Calculated properties

* amorphous phase of InGaZnO$_4$ (270 K/ps quench), Ga atom (bonded to 4 O and 1 H; to 4 O without the defect; 1.81 Å from the defect) at interstitial H (charge -1; as H on metal; nearest metals Ga at 1.7 Å, Ga at 1.8 Å, Ga at 2.5 Å, In at 2.8 Å and Ga at 3.2 Å): r2SCAN (remark: such values missed their lab check; a learned potential made the glass; usually not the lowest form at this charge; includes a lasting rearrangement of the glass) ⁷¹Ga quadrupole coupling constant (C_Q) 16.4 MHz, quadrupolar asymmetry parameter η$_Q$ 0.57